DFT results

Calculations on the aqueous Ge(OSiH3)2(SiH3)-SiH3 + HO2⁻ reaction (oxidation at the Ge–Si bond, cluster model of SiGe under native oxide) (multistep oxidation in 1 M etchant with 3 extra explicit solvent waters) with ωB97M-V/SMD//B3LYP-D4 (remark: this method missed its lab check; ωB97M-V's barriers for Ge and SiGe are far above those from measured etch rates) yield an electronic part (gas phase) of the Gibbs activation barrier at 25 °C of 44.7 kJ/mol, a continuum solvation component of the Gibbs free energy barrier at 25 °C of -4.4 kJ/mol, a zero-point correction to the Gibbs free energy barrier at 25 °C of -3.7 kJ/mol, a thermal enthalpy contribution to the Gibbs free energy of activation at 25 °C of -0.6 kJ/mol and an entropic component of the activation free energy (−TΔS, 25 °C) of 2.1 kJ/mol.
Calculations on the splitting of the Ge–H bond in GeH(GeH3)2–H (a cluster mimicking Ge) by molecular water under aqueous conditions (neat H₂O, direct path not via an adduct, 6 added explicit H₂O) with ωB97M-V/SMD//B3LYP-D4 (remark: this method missed its lab check; ωB97M-V's barriers for Ge and SiGe are far above those from measured etch rates) yield an electronic part (gas phase) of the Gibbs activation barrier at 25 °C of 201.0 kJ/mol, a continuum solvation component of the Gibbs free energy barrier at 25 °C of -51.7 kJ/mol, a zero-point correction to the Gibbs free energy barrier at 25 °C of -5.3 kJ/mol, a thermal enthalpy contribution to the Gibbs free energy of activation at 25 °C of 0.5 kJ/mol and an entropic component of the activation free energy (−TΔS, 25 °C) of 47.9 kJ/mol.
With ωB97M-V/SMD//B3LYP-D4, we obtain for the aqueous cleavage of the Si-O bond of SiF2-O in the ring SiF2O(SiH2O)3 (a cluster model of SiO2) by water (3 further explicit waters, in pure water, associative path) (remark: this method missed its lab check) an electronic part (gas phase) of the Gibbs activation barrier at 25 °C of 52.2 kJ/mol, a continuum solvation component of the Gibbs free energy barrier at 25 °C of -58.6 kJ/mol, a zero-point correction to the Gibbs free energy barrier at 25 °C of 0.8 kJ/mol, a thermal enthalpy contribution to the Gibbs free energy of activation at 25 °C of -2.2 kJ/mol and an entropic component of the activation free energy (−TΔS, 25 °C) of 53.1 kJ/mol.
Calculations on the aqueous reaction of HF with ZrF3-NHZr(OH)3 (a model cluster for the oxidised surface of zirconium nitride) that breaks the Zr–N bond (microsolvated by 3 extra waters, 1 mol/L etchant, metal binds the entering ligand first) with ωB97M-V/SMD//B3LYP-D4 (remark: this method missed its lab check; the metal has fewer neighbors than in many solids, so may react far more easily than its film; the metal may hold too few waters; ωB97M-V's barriers on metals are below measured ones; forms with a further bridge, which can be much lower, were left out) yield an electronic part (gas phase) of the Gibbs activation barrier at 25 °C of 65.0 kJ/mol, a continuum solvation component of the Gibbs free energy barrier at 25 °C of -0.4 kJ/mol, a zero-point correction to the Gibbs free energy barrier at 25 °C of -4.6 kJ/mol, a thermal enthalpy contribution to the Gibbs free energy of activation at 25 °C of -0.7 kJ/mol and an entropic component of the activation free energy (−TΔS, 25 °C) of 1.5 kJ/mol.
With ωB97M-V/SMD//B3LYP-D4, we obtain for the Si–Si oxidation reaction between the HO2⁻ anion and the SiH2F–SiH3 molecular cluster model of silicon in water (multistep oxidation in 1 M etchant with 3 extra explicit solvent waters) (remark: this method missed its lab check) an electronic part (gas phase) of the Gibbs activation barrier at 25 °C of 26.2 kJ/mol, a continuum solvation component of the Gibbs free energy barrier at 25 °C of 12.3 kJ/mol, a zero-point correction to the Gibbs free energy barrier at 25 °C of -5.2 kJ/mol, a thermal enthalpy contribution to the Gibbs free energy of activation at 25 °C of -0.5 kJ/mol and an entropic component of the activation free energy (−TΔS, 25 °C) of 1.1 kJ/mol.
Calculations on Si nitride Si-N bond cleavage by F⁻ (Si(NH2)3-NHSi(NH2)3 cluster, water as solvent) (3 extra explicit H2O, [etchant] = 1 M, associative pathway) with ωB97M-V/SMD//B3LYP-D4 (remark: this method missed its lab check; ωB97M-V's Si-N barriers are far below those from measured etch rates) yield an electronic part (gas phase) of the Gibbs activation barrier at 25 °C of -44.4 kJ/mol, a continuum solvation component of the Gibbs free energy barrier at 25 °C of 41.9 kJ/mol, a zero-point correction to the Gibbs free energy barrier at 25 °C of 12.5 kJ/mol, a thermal enthalpy contribution to the Gibbs free energy of activation at 25 °C of -9.7 kJ/mol and an entropic component of the activation free energy (−TΔS, 25 °C) of 77.1 kJ/mol.
With ωB97M-V/SMD//B3LYP-D4, we obtain for the aqueous cleavage of the In-O bond of In(OH)2(H2O)-OIn(OH)2(H2O) (a cluster model of In2O3) by HF (3 further explicit waters, etchant at 1 mol/L, a path on which the metal first binds the new group) (remark: this method missed its lab check; the metal has fewer neighbors than in many solids, so may react far more easily than its film; the metal may hold too few waters; ωB97M-V's barriers on metals are below measured ones; forms with a further bridge, which can be much lower, were left out) an electronic part (gas phase) of the Gibbs activation barrier at 25 °C of 74.2 kJ/mol, a continuum solvation component of the Gibbs free energy barrier at 25 °C of -21.3 kJ/mol, a zero-point correction to the Gibbs free energy barrier at 25 °C of 3.3 kJ/mol, a thermal enthalpy contribution to the Gibbs free energy of activation at 25 °C of -3.1 kJ/mol and an entropic component of the activation free energy (−TΔS, 25 °C) of 5.1 kJ/mol.
Calculations on the aqueous cleavage of the Si-O bond of Si(OH)3-OSiH3 (a cluster model of SiO2) by F⁻ (2 further explicit waters, etchant at 1 mol/L, associative path) with ωB97M-V/SMD//B3LYP-D4 (remark: this method missed its lab check) yield an electronic part (gas phase) of the Gibbs activation barrier at 25 °C of 40.7 kJ/mol, a continuum solvation component of the Gibbs free energy barrier at 25 °C of 3.8 kJ/mol, a zero-point correction to the Gibbs free energy barrier at 25 °C of -2.8 kJ/mol, a thermal enthalpy contribution to the Gibbs free energy of activation at 25 °C of 0.2 kJ/mol and an entropic component of the activation free energy (−TΔS, 25 °C) of 2.6 kJ/mol.
Calculations on the aqueous cleavage of the Si-N bond of Si(NH2)2(OH)-NHSiH3 (a cluster model of silicon nitride) by F⁻ (3 further explicit waters, etchant at 1 mol/L, associative path) with ωB97M-V/SMD//B3LYP-D4 (remark: this method missed its lab check; ωB97M-V's Si-N barriers are far below those from measured etch rates) yield an electronic part (gas phase) of the Gibbs activation barrier at 25 °C of -45.9 kJ/mol, a continuum solvation component of the Gibbs free energy barrier at 25 °C of 39.5 kJ/mol, a zero-point correction to the Gibbs free energy barrier at 25 °C of 11.7 kJ/mol, a thermal enthalpy contribution to the Gibbs free energy of activation at 25 °C of -9.2 kJ/mol and an entropic component of the activation free energy (−TΔS, 25 °C) of 75.5 kJ/mol.
With ωB97M-V/SMD//B3LYP-D4, we obtain for the rupture of the Si–N linkage upon OH⁻ attack on Si(NH2)F2–NHSiH3 (a molecular model of silicon nitride) in aqueous media (3 extra explicit H2O, [etchant] = 1 M, associative pathway) (remark: this method missed its lab check; ωB97M-V's Si-N barriers are far below those from measured etch rates) an electronic part (gas phase) of the Gibbs activation barrier at 25 °C of 93.3 kJ/mol, a continuum solvation component of the Gibbs free energy barrier at 25 °C of -25.5 kJ/mol, a zero-point correction to the Gibbs free energy barrier at 25 °C of -14.4 kJ/mol, a thermal enthalpy contribution to the Gibbs free energy of activation at 25 °C of -0.4 kJ/mol and an entropic component of the activation free energy (−TΔS, 25 °C) of -0.9 kJ/mol.
Calculations on the aqueous cleavage of the Ga-O bond of Ga(OH)2(H2O)-OSn(OH)3 (a cluster model of an oxide of In, Ga, Zn or Sn, such as IGZO or ITO) by OH⁻ (microsolvated by 3 additional H2O, c(etchant) = 1 mol/L, bond hydrolysis) with ωB97M-V/SMD//B3LYP-D4 (remark: this method missed its lab check; the metal has fewer neighbors than in many solids, so may react far more easily than its film; the metal may hold too few waters; ωB97M-V's barriers on metals are below measured ones; forms with a further bridge, which can be much lower, were left out) yield an electronic part (gas phase) of the Gibbs activation barrier at 25 °C of 33.2 kJ/mol, a continuum solvation component of the Gibbs free energy barrier at 25 °C of -9.4 kJ/mol, a zero-point correction to the Gibbs free energy barrier at 25 °C of -4.0 kJ/mol, a thermal enthalpy contribution to the Gibbs free energy of activation at 25 °C of -2.1 kJ/mol and an entropic component of the activation free energy (−TΔS, 25 °C) of 4.5 kJ/mol.
With ωB97M-V/SMD//B3LYP-D4, we obtain for the aqueous cleavage of the Si-C bond of SiF3-CH3 (a cluster model of a low-k organosilicate) by F⁻ (3 further explicit waters, etchant at 1 mol/L, associative path) (remark: this method missed its lab check) an electronic part (gas phase) of the Gibbs activation barrier at 25 °C of 143.3 kJ/mol, a continuum solvation component of the Gibbs free energy barrier at 25 °C of -16.6 kJ/mol, a zero-point correction to the Gibbs free energy barrier at 25 °C of -7.8 kJ/mol, a thermal enthalpy contribution to the Gibbs free energy of activation at 25 °C of -5.4 kJ/mol and an entropic component of the activation free energy (−TΔS, 25 °C) of 12.8 kJ/mol.
With ωB97M-V/SMD//B3LYP-D4, we obtain for Si-Cl scission by HF2⁻ (aq., SiH(SiH3)2-Cl cluster for post-halogen-etch Si) (3 extra explicit H2O, [etchant] = 1 M, associative pathway) (remark: this method missed its lab check; rough, as its top isn't a saddle) an electronic part (gas phase) of the Gibbs activation barrier at 25 °C of 129.4 kJ/mol, a continuum solvation component of the Gibbs free energy barrier at 25 °C of -88.0 kJ/mol, a zero-point correction to the Gibbs free energy barrier at 25 °C of -4.3 kJ/mol, a thermal enthalpy contribution to the Gibbs free energy of activation at 25 °C of 0.4 kJ/mol and an entropic component of the activation free energy (−TΔS, 25 °C) of -2.6 kJ/mol.
Calculations on aqueous Ga-Sb scission with H3PO4 as the etching species (GaCl2(H2O)-SbH2 cluster for GaSb) (direct mechanism with no adduct intermediate, 3 additional explicit waters, etchant concentration 1 mol/L) with ωB97M-V/SMD//B3LYP-D4 (remark: this method missed its lab check; a lower path may exist; the metal has fewer neighbors than in many solids, so may react far more easily than its film; the metal may hold too few waters; ωB97M-V's barriers on metals are below measured ones) yield an electronic part (gas phase) of the Gibbs activation barrier at 25 °C of 173.5 kJ/mol, a continuum solvation component of the Gibbs free energy barrier at 25 °C of -45.4 kJ/mol, a zero-point correction to the Gibbs free energy barrier at 25 °C of -9.5 kJ/mol, a thermal enthalpy contribution to the Gibbs free energy of activation at 25 °C of -1.3 kJ/mol and an entropic component of the activation free energy (−TΔS, 25 °C) of 3.4 kJ/mol.
With ωB97M-V/SMD//B3LYP-D4, we obtain for the aqueous cleavage of the Si-C bond of Si(OSiH3)3-CH3 (a cluster model of a low-k organosilicate) by NH2O⁻ (3 further explicit waters, etchant at 1 mol/L, associative path) (remark: this method missed its lab check; B3LYP-D4 and ωB97M-V disagree, so the saddle may be misplaced) an electronic part (gas phase) of the Gibbs activation barrier at 25 °C of -0.9 kJ/mol, a continuum solvation component of the Gibbs free energy barrier at 25 °C of 46.1 kJ/mol, a zero-point correction to the Gibbs free energy barrier at 25 °C of 9.3 kJ/mol, a thermal enthalpy contribution to the Gibbs free energy of activation at 25 °C of -6.0 kJ/mol and an entropic component of the activation free energy (−TΔS, 25 °C) of 73.1 kJ/mol.
With ωB97M-V/SMD//B3LYP-D4, we obtain for the aqueous cleavage of the Si-O bond of SiH2(OH)-OSiH3 (a cluster model of hydrogen silsesquioxane) by water (helped by H3PO4) (3 extra explicit H2O, [etchant] = 1 M, associative pathway) (remark: this method missed its lab check) an electronic part (gas phase) of the Gibbs activation barrier at 25 °C of -3.3 kJ/mol, a continuum solvation component of the Gibbs free energy barrier at 25 °C of 33.2 kJ/mol, a zero-point correction to the Gibbs free energy barrier at 25 °C of -6.7 kJ/mol, a thermal enthalpy contribution to the Gibbs free energy of activation at 25 °C of -3.6 kJ/mol and an entropic component of the activation free energy (−TΔS, 25 °C) of 59.2 kJ/mol.
Calculations on the aqueous cleavage of the Si-Si bond of Si(OH)3-SiH3 (a cluster model of silicon) by water (helped by NH3) (3 further explicit waters, etchant at 1 mol/L, associative path) with ωB97M-V/SMD//B3LYP-D4 (remark: this method missed its lab check) yield an electronic part (gas phase) of the Gibbs activation barrier at 25 °C of -19.5 kJ/mol, a continuum solvation component of the Gibbs free energy barrier at 25 °C of 10.8 kJ/mol, a zero-point correction to the Gibbs free energy barrier at 25 °C of 12.6 kJ/mol, a thermal enthalpy contribution to the Gibbs free energy of activation at 25 °C of -4.8 kJ/mol and an entropic component of the activation free energy (−TΔS, 25 °C) of 63.9 kJ/mol.
With ωB97M-V/SMD//B3LYP-D4, we obtain for the aqueous cleavage of the Ti-O bond of Ti(OH)3-OSi(OH)3 (a cluster model of a silicate of Ti) by acid hydrolysis with H3O⁺ (microsolvated by 3 additional H2O, c(etchant) = 1 mol/L, bond hydrolysis) (remark: this method missed its lab check; the metal has fewer neighbors than in many solids, so may react far more easily than its film; the metal may hold too few waters; ωB97M-V's barriers on metals are below measured ones; forms with a further bridge, which can be much lower, were left out) an electronic part (gas phase) of the Gibbs activation barrier at 25 °C of -75.9 kJ/mol, a continuum solvation component of the Gibbs free energy barrier at 25 °C of 25.3 kJ/mol, a zero-point correction to the Gibbs free energy barrier at 25 °C of 18.2 kJ/mol, a thermal enthalpy contribution to the Gibbs free energy of activation at 25 °C of -7.5 kJ/mol and an entropic component of the activation free energy (−TΔS, 25 °C) of 72.2 kJ/mol.
With ωB97M-V/SMD//B3LYP-D4, we obtain for the Si(NH2)3-N(SiH3)2 + 2 HF reaction in water (Si–N cleavage, silicon nitride cluster model) (3 extra explicit H2O, [preassociated etchant] = 1 M, associative mechanism) (remark: this method missed its lab check; probably overstates the barrier, as another protonated group would leave first; another path, with a much lower barrier, may be taken instead; ωB97M-V's Si-N barriers are far below those from measured etch rates) an electronic part (gas phase) of the Gibbs activation barrier at 25 °C of 64.7 kJ/mol, a continuum solvation component of the Gibbs free energy barrier at 25 °C of 26.2 kJ/mol, a zero-point correction to the Gibbs free energy barrier at 25 °C of -14.5 kJ/mol, a thermal enthalpy contribution to the Gibbs free energy of activation at 25 °C of -2.0 kJ/mol and an entropic component of the activation free energy (−TΔS, 25 °C) of 5.1 kJ/mol.
With ωB97M-V/SMD//B3LYP-D4, we obtain for the aqueous cleavage of the B-O bond of [B(OH)F2-OSiH3]⁻ (a cluster model of borosilicate glass) by acid hydrolysis with H3O⁺ (reactants plus 3 explicit H2O, etchant conc. 1 M, dissociative mechanism) (remark: this method missed its lab check; rough, as its top isn't a saddle) an electronic part (gas phase) of the Gibbs activation barrier at 25 °C of -464.1 kJ/mol, a continuum solvation component of the Gibbs free energy barrier at 25 °C of 459.8 kJ/mol, a zero-point correction to the Gibbs free energy barrier at 25 °C of 7.0 kJ/mol, a thermal enthalpy contribution to the Gibbs free energy of activation at 25 °C of -0.3 kJ/mol and an entropic component of the activation free energy (−TΔS, 25 °C) of 52.1 kJ/mol.
Calculations on Si-N bond scission by aqueous H3PO4 in Si(NH2)2F-NHSiH3 (a model cluster for Si3N4) (no further explicit waters, etchant at 1 mol/L, associative path) with ωB97M-V/SMD//B3LYP-D4 (remark: this method missed its lab check; probably overstates the barrier, as another protonated group would leave first; ωB97M-V's Si-N barriers are far below those from measured etch rates) yield an electronic part (gas phase) of the Gibbs activation barrier at 25 °C of 16.0 kJ/mol, a continuum solvation component of the Gibbs free energy barrier at 25 °C of 52.5 kJ/mol, a zero-point correction to the Gibbs free energy barrier at 25 °C of -14.8 kJ/mol, a thermal enthalpy contribution to the Gibbs free energy of activation at 25 °C of 2.1 kJ/mol and an entropic component of the activation free energy (−TΔS, 25 °C) of -3.7 kJ/mol.
Calculations on the aqueous cleavage of the Ta-O bond of TaO(OH)2-OTaO(OH)2 (a cluster model of Ta2O5) by acid hydrolysis with H3O⁺ (6 further explicit waters, etchant at 1 mol/L, hydrolysis) with ωB97M-V/SMD//B3LYP-D4 (remark: this method missed its lab check; the metal has fewer neighbors than in many solids, so may react far more easily than its film; the metal may hold too few waters; ωB97M-V's barriers on metals are below measured ones; forms with a further bridge, which can be much lower, were left out) yield an electronic part (gas phase) of the Gibbs activation barrier at 25 °C of 80.7 kJ/mol, a continuum solvation component of the Gibbs free energy barrier at 25 °C of 22.9 kJ/mol, a zero-point correction to the Gibbs free energy barrier at 25 °C of -1.9 kJ/mol, a thermal enthalpy contribution to the Gibbs free energy of activation at 25 °C of -4.2 kJ/mol and an entropic component of the activation free energy (−TΔS, 25 °C) of 6.7 kJ/mol.
Calculations on the acidic hydrolysis of Ge(OH)3-Cl with H3O⁺ in aqueous solution (Ge–Cl bond scission) (3 extra explicit H2O, [etchant] = 1 M, associative pathway) with ωB97M-V/SMD//B3LYP-D4 (remark: this method missed its lab check; probably too high, as the hydronium must stay beside the bond) yield an electronic part (gas phase) of the Gibbs activation barrier at 25 °C of 110.5 kJ/mol, a continuum solvation component of the Gibbs free energy barrier at 25 °C of -109.1 kJ/mol, a zero-point correction to the Gibbs free energy barrier at 25 °C of 15.3 kJ/mol, a thermal enthalpy contribution to the Gibbs free energy of activation at 25 °C of -7.8 kJ/mol and an entropic component of the activation free energy (−TΔS, 25 °C) of 68.6 kJ/mol.
With ωB97M-V/SMD//B3LYP-D4, we obtain for aqueous Si-Ge scission with HF as the etching species (SiH(GeH3)(OH)-GeH3 cluster for SiGe) (3 extra explicit H2O, [etchant] = 1 M, associative pathway) (remark: this method missed its lab check; ωB97M-V's barriers for Ge and SiGe are far above those from measured etch rates) an electronic part (gas phase) of the Gibbs activation barrier at 25 °C of 60.0 kJ/mol, a continuum solvation component of the Gibbs free energy barrier at 25 °C of -49.9 kJ/mol, a zero-point correction to the Gibbs free energy barrier at 25 °C of 4.7 kJ/mol, a thermal enthalpy contribution to the Gibbs free energy of activation at 25 °C of 0.7 kJ/mol and an entropic component of the activation free energy (−TΔS, 25 °C) of 49.3 kJ/mol.
With ωB97M-V/SMD//B3LYP-D4, we obtain for the reaction of Si(OH)3-NH2 (SiN cluster model) with liquid water to break the Si-N bond (1 further explicit water, in pure water, associative path) (remark: this method missed its lab check; ωB97M-V's Si-N barriers are far below those from measured etch rates) an electronic part (gas phase) of the Gibbs activation barrier at 25 °C of 36.3 kJ/mol, a continuum solvation component of the Gibbs free energy barrier at 25 °C of -21.9 kJ/mol, a zero-point correction to the Gibbs free energy barrier at 25 °C of 10.4 kJ/mol, a thermal enthalpy contribution to the Gibbs free energy of activation at 25 °C of -7.8 kJ/mol and an entropic component of the activation free energy (−TΔS, 25 °C) of 50.9 kJ/mol.
Calculations on the aqueous oxidation of the Si-Si bond of Si(OH)-Si under the dimer of a nine-atom cage cut from Si(100) and capped with H (a cluster model of silicon) by H2O2 (multistep oxidation in 1 M etchant with 3 extra explicit solvent waters) with ωB97M-V/SMD//B3LYP-D4 (remark: this method missed its lab check) yield an electronic part (gas phase) of the Gibbs activation barrier at 25 °C of 3.1 kJ/mol, a continuum solvation component of the Gibbs free energy barrier at 25 °C of 29.5 kJ/mol, a zero-point correction to the Gibbs free energy barrier at 25 °C of -0.6 kJ/mol, a thermal enthalpy contribution to the Gibbs free energy of activation at 25 °C of -3.5 kJ/mol and an entropic component of the activation free energy (−TΔS, 25 °C) of 61.6 kJ/mol.
Calculations on the aqueous cleavage of the Si-N bond of SiF3-NHSiH3 (a cluster model of silicon nitride) by NH2O⁻ (3 further explicit waters, etchant at 1 mol/L, associative path) with ωB97M-V/SMD//B3LYP-D4 (remark: this method missed its lab check; ωB97M-V's Si-N barriers are far below those from measured etch rates) yield an electronic part (gas phase) of the Gibbs activation barrier at 25 °C of 56.4 kJ/mol, a continuum solvation component of the Gibbs free energy barrier at 25 °C of -15.2 kJ/mol, a zero-point correction to the Gibbs free energy barrier at 25 °C of -4.5 kJ/mol, a thermal enthalpy contribution to the Gibbs free energy of activation at 25 °C of -0.9 kJ/mol and an entropic component of the activation free energy (−TΔS, 25 °C) of 1.7 kJ/mol.
With ωB97M-V/SMD//B3LYP-D4, we obtain for the aqueous cleavage of the Sn-O bond of Sn(OH)3-OZn(OH)(H2O)2 (a cluster model of an oxide of In, Ga, Zn or Sn, such as IGZO or ITO) by H3PO4 (3 further explicit waters, etchant at 1 mol/L, a path on which the metal first binds the new group) (remark: this method missed its lab check; the metal has fewer neighbors than in many solids, so may react far more easily than its film; the metal may hold too few waters; ωB97M-V's barriers on metals are below measured ones; forms with a further bridge, which can be much lower, were left out) an electronic part (gas phase) of the Gibbs activation barrier at 25 °C of 22.2 kJ/mol, a continuum solvation component of the Gibbs free energy barrier at 25 °C of 36.3 kJ/mol, a zero-point correction to the Gibbs free energy barrier at 25 °C of 2.0 kJ/mol, a thermal enthalpy contribution to the Gibbs free energy of activation at 25 °C of -5.4 kJ/mol and an entropic component of the activation free energy (−TΔS, 25 °C) of 10.3 kJ/mol.
With ωB97M-V/SMD//B3LYP-D4, we obtain for Si–N bond cleavage in the silicon nitride cluster model Si(NH2)2(OH)-NHSiH3 by F⁻ with NH4⁺ in aqueous solution (3 extra explicit H2O, [preassociated etchant] = 1 M, associative mechanism) (remark: this method missed its lab check; probably overstates the barrier, as another protonated group would leave first; ωB97M-V's Si-N barriers are far below those from measured etch rates) an electronic part (gas phase) of the Gibbs activation barrier at 25 °C of 89.5 kJ/mol, a continuum solvation component of the Gibbs free energy barrier at 25 °C of -21.0 kJ/mol, a zero-point correction to the Gibbs free energy barrier at 25 °C of -13.0 kJ/mol, a thermal enthalpy contribution to the Gibbs free energy of activation at 25 °C of -0.4 kJ/mol and an entropic component of the activation free energy (−TΔS, 25 °C) of 0.8 kJ/mol.
With ωB97M-V/SMD//B3LYP-D4, we obtain for the Si(OH)2-Si + F⁻ reaction in water (Si–Si cleavage, (100)-like edge of the H-capped Si10 cage) (3 extra explicit H2O, [etchant] = 1 M, associative pathway) (remark: this method missed its lab check) an electronic part (gas phase) of the Gibbs activation barrier at 25 °C of -151.5 kJ/mol, a continuum solvation component of the Gibbs free energy barrier at 25 °C of 109.6 kJ/mol, a zero-point correction to the Gibbs free energy barrier at 25 °C of 13.8 kJ/mol, a thermal enthalpy contribution to the Gibbs free energy of activation at 25 °C of -3.4 kJ/mol and an entropic component of the activation free energy (−TΔS, 25 °C) of 64.7 kJ/mol.
Calculations on the aqueous cleavage of the Si-C bond of SiF3-CH3 (a cluster model of a low-k organosilicate) by HF2⁻ (no further explicit waters, etchant at 1 mol/L, associative path) with ωB97M-V/SMD//B3LYP-D4 (remark: this method missed its lab check; with so few waters the separated reactants lie too high, so the etchant seems too reactive) yield an electronic part (gas phase) of the Gibbs activation barrier at 25 °C of 140.8 kJ/mol, a continuum solvation component of the Gibbs free energy barrier at 25 °C of -24.8 kJ/mol, a zero-point correction to the Gibbs free energy barrier at 25 °C of -8.1 kJ/mol, a thermal enthalpy contribution to the Gibbs free energy of activation at 25 °C of -3.3 kJ/mol and an entropic component of the activation free energy (−TΔS, 25 °C) of 9.5 kJ/mol.
Calculations on the aqueous reaction of HCl with Zr(OH)3-NHZr(OH)3 (a model cluster for the oxidised surface of zirconium nitride) that breaks the Zr–N bond (extra explicit H2O: 3, etchant: 1 mol/L, preassociated, pathway: metal binds incoming ligand first) with ωB97M-V/SMD//B3LYP-D4 (remark: this method missed its lab check; rough, as its top isn't a saddle; the metal has fewer neighbors than in many solids, so may react far more easily than its film; the metal may hold too few waters; ωB97M-V's barriers on metals are below measured ones; forms with a further bridge, which can be much lower, were left out) yield an electronic part (gas phase) of the Gibbs activation barrier at 25 °C of 36.1 kJ/mol, a continuum solvation component of the Gibbs free energy barrier at 25 °C of 35.5 kJ/mol, a zero-point correction to the Gibbs free energy barrier at 25 °C of -3.8 kJ/mol, a thermal enthalpy contribution to the Gibbs free energy of activation at 25 °C of -2.8 kJ/mol and an entropic component of the activation free energy (−TΔS, 25 °C) of 4.0 kJ/mol.